DFT results

HSE06 on r2SCAN geometries gives an O atom (bonded to 3 In and 1 Zn; 2.51 Å from the defect) at interstitial H (charge -1; as H on metal; nearest metals In at 1.8 Å, In at 2.0 Å, In at 3.3 Å, Zn at 3.4 Å and Ga at 3.4 Å) in amorphous InGaZnO4 with a low mass density of 5.53 g cm⁻³ (remark: such values missed their lab check; a learned potential made the glass; usually not the lowest form at this charge) a quadrupole coupling C_Q of ¹⁷O of 3.69 MHz.